First-principles data

[ωB97M-V//ωB97X-D3(BJ)] ligand-transfer intermediate in the gas-phase reaction MoO2I2 + Al(CH3)2Cl → MoO2ClI + Al(CH3)2I, total spin 0, having both the existing and the new bonds (remark: not checked against measurements): ΔH(298 K) relative to separated reactants = -40.4 kJ mol⁻¹
[PBE0-D3(BJ)//ωB97X-D3(BJ)] product complex of the gas-phase silylation Mo(N(CH3)2)4 + SiH4 → Mo(N(CH3)2)3(SiH3) + HN(CH3)2, spin-zero state (remark: not checked against measurements): ΔH(298 K) relative to separated reactants = 22.6 kJ mol⁻¹
[PW6B95-D3(BJ)//ωB97X-D3(BJ)] reactant complex of the gas-phase abstraction Ni(dmap)2 + H → Ni(CH3N(CH3)CH2CH(CH2)O)(dmap) + H2, doublet; dmap: 1-dimethylamino-2-propoxide (remark: not checked against measurements): ΔH(298 K) relative to separated reactants = -76.2 kJ mol⁻¹
[PBE0-D3(BJ)//ωB97X-D3(BJ)] the product complex of the gas-phase reaction Hf(N(CH3)2)3Cp + HOSiH2OSiH2OH → Hf(OSiH2OSiH2OH)(N(CH3)2)3 + CpH, singlet; second reactant: a molecular model of a pair of neighbouring silanols; surface modeled: silica (remark: not checked against measurements): ΔH(298 K) relative to separated reactants = -75.3 kJ mol⁻¹
[PBE0-D3(BJ)//ωB97X-D3(BJ)] reactant complex of the gas-phase reaction HfCpCl3 + Si(OOH)(OSiH3)3 → Hf(OOSi(OSiH3)3)Cl3 + CpH, singlet; second reactant: a molecular model of a hydroperoxide; surface modeled: silica (remark: not checked against measurements): ΔH(298 K) relative to separated reactants = -52.5 kJ mol⁻¹
[ωB97M-V//ωB97X-D3(BJ)] an intermediate of the gas-phase ligand exchange TiBr4 + AlH3 → TiHBr3 + AlH2Br, singlet, with both the old and the new bonds (remark: not checked against measurements): ΔH(298 K) relative to separated reactants = -73.2 kJ mol⁻¹
[PBE0-D3(BJ)//ωB97X-D3(BJ)] initial complex formed between PtCl2(CO) and SiH2Cl2 in the gas phase before the oxidative-addition step that yields Pt(SiH2Cl)Cl3(CO), spin-zero state (remark: not checked against measurements): ΔH(298 K) relative to separated reactants = -85.8 kJ mol⁻¹
[PBE0-D3(BJ)//ωB97X-D3(BJ)] product complex of the gas-phase protolysis Ru(EtCp)2 + HCl → Ru(EtCp)Cl + EtCpH, singlet; EtCpH: 1-ethylcyclopentadiene (remark: not checked against measurements): ΔH(298 K) relative to separated reactants = 29.5 kJ mol⁻¹
[PW6B95-D3(BJ)//ωB97X-D3(BJ)] ligand-transfer intermediate in the gas-phase reaction SnCl2 + BH3 → SnHCl + BH2Cl, total spin 0, having both the existing and the new bonds (remark: not checked against measurements): ΔH(298 K) relative to separated reactants = -83.2 kJ mol⁻¹
[PW6B95-D3(BJ)//ωB97X-D3(BJ)] the product complex of the gas-phase ligand exchange Ga(CH3)3 + AlH(CH3)2 → GaH(CH3)2 + Al(CH3)3, singlet (remark: not checked against measurements): ΔH(298 K) relative to separated reactants = -101.3 kJ mol⁻¹
[PBE0-D3(BJ)//ωB97X-D3(BJ)] the reactant complex of the gas-phase reaction HfCl4 + C6H5OH → Hf(OC6H5)Cl3 + HCl, singlet; second reactant: a molecular model of a phenolic hydroxyl; surface modeled: an oxidised carbon mask, or a resist (remark: not checked against measurements): ΔH(298 K) relative to separated reactants = -56.6 kJ mol⁻¹
[PBE0-D3(BJ)//ωB97X-D3(BJ)] reactant complex of the gas-phase reaction Hf(N(CH3)2)4 + Si(OH)(NH2)3 → Hf(OSi(NH2)3)(N(CH3)2)3 + HN(CH3)2, singlet; second reactant: a molecular model of a silanol on nitride; surface modeled: silicon nitride (remark: not checked against measurements): ΔH(298 K) relative to separated reactants = -63.7 kJ mol⁻¹
[ωB97M-V//ωB97X-D3(BJ)] initial complex formed between RhCl(PF3) and SiH2Cl2 in the gas phase before the oxidative-addition step that yields Rh(SiH2Cl)Cl2(PF3), S = 1 (remark: not checked against measurements): ΔH(298 K) relative to separated reactants = -55.6 kJ mol⁻¹
[PW6B95-D3(BJ)//ωB97X-D3(BJ)] reactant complex of the gas-phase ligand exchange Pt(MeCp)(CH3)3 + AlCl3 → Pt(MeCp)(CH3)2Cl + Al(CH3)Cl2, spin-zero state (remark: not checked against measurements): ΔH(298 K) relative to separated reactants = -56.6 kJ mol⁻¹
[PBE0-D3(BJ)//ωB97X-D3(BJ)] product complex of the gas-phase abstraction Co(tmeda)Cl2 + SiH3 → Co(tmeda)Cl + SiH3Cl, triplet; tmeda: tetramethylethylenediamine (remark: not checked against measurements; spin-contaminated): ΔH(298 K) relative to separated reactants = -115.0 kJ mol⁻¹
[r2SCAN-D4//ωB97X-D3(BJ)] ligand-transfer intermediate in the gas-phase reaction WCl6 + BH3 → WHCl5 + BH2Cl, total spin 0, having both the existing and the new bonds (remark: not checked against measurements): ΔH(298 K) relative to separated reactants = -42.8 kJ mol⁻¹